DFT results

LiSiB6 (Cmce) | r2SCAN + SOC | spin splitting of the valence band 0.00 meV | coefficient α of the SOC-induced valence-band spin splitting 0.00 eV Å | magnitude of the conduction-band spin splitting 0.00 meV | spin-splitting coefficient αCB 0.00 eV Å
RbNbS6 (Cc, monoclinic) | r2SCAN + SOC | spin splitting of the valence band 7 meV | magnitude of the conduction-band spin splitting 15 meV
ZnTe (Pmmn) | r2SCAN + SOC | spin splitting of the valence band 0.00 meV | coefficient α of the SOC-induced valence-band spin splitting 0.00 eV Å | magnitude of the conduction-band spin splitting 0.00 meV | spin-splitting coefficient αCB 0.00 eV Å
YCu2InO4 (P-3m1, trigonal) | r2SCAN + SOC | spin splitting of the valence band 0.00 meV | coefficient α of the SOC-induced valence-band spin splitting 0.00 eV Å | magnitude of the conduction-band spin splitting 0.00 meV | spin-splitting coefficient αCB 0.00 eV Å